r2SCAN on r2SCAN+rVV10 geometries run on organosilicate glass (SiCOH) with one methyl group to each Si (modelled as Si22C22O33H66), reaction Si-CH3 + HCl → Si-Cl + CH4 of one molecule with one Si-CH3 bond, at one 1.84 Å bond picked for a low transition state, with the attacked Si bonded to 3 O and 1 C, and the leaving C to 3 H and 1 Si at angles of 111°, 111° and 112° to the bond (remark: not checked against measurements; the glass is a bond-switching model) finished: energy of the molecule beside the bond before it reacts (relative to the free gas and the empty glass) = -0.28 eV
r2SCAN+rVV10 run on organosilicate glass (SiCOH) with two methyl groups to three Si (modelled as Si27C18O45H54), reaction Si-CH3 + HF → Si-F + CH4 of one molecule with one Si-CH3 bond, at one 1.84 Å bond picked for a low product, with the attacked Si bonded to 3 O and 1 C, and the leaving C to 3 H and 1 Si at angles of 107°, 112° and 113° to the bond (remark: not checked against measurements; the glass is a bond-switching model) finished: energy of the molecule beside the bond before it reacts (relative to the free gas and the empty glass) = -0.29 eV